First-principles data

[MACE-MPA-0 (machine-learned potential)] YTaN2 (yttrium tantalum nitride) (P63/mmc): elastic constant C44 = 146.1 GPa, highest zone-center phonon frequency of the computed cell = 590.6 cm^-1, Poisson's ratio (Voigt–Reuss–Hill average) = 0.259, polycrystalline longitudinal elastic wave velocity v_l = 6.769 km s⁻¹, transverse acoustic velocity v_T in polycrystalline form = 3.859 km s⁻¹, θ_D from the mean sound velocity = 557.8 K
[PET-OMAD-S+D3(BJ) (machine-learned potential)] CaZnBiH (P3m1): elastic constant C44 = 32.89 GPa, highest zone-center phonon frequency of the computed cell = 1358 cm^-1, Poisson's ratio (Voigt–Reuss–Hill average) = 0.273, polycrystalline longitudinal elastic wave velocity v_l = 3.528 km s⁻¹, transverse acoustic velocity v_T in polycrystalline form = 1.970 km s⁻¹, θ_D from the mean sound velocity = 245.1 K